First-principles data

When ScBaF<sub>5</sub> (P4/mmm) is calculated with PET-MAD-S 1.6 (machine-learned potential), the lowest optical phonon at the zone centre (negative if imaginary) is 102.5 cm⁻¹.
We ran r2SCAN meta-GGA on CdCsAs (P4/nmm) and found that its volume is 32 Å³ per atom.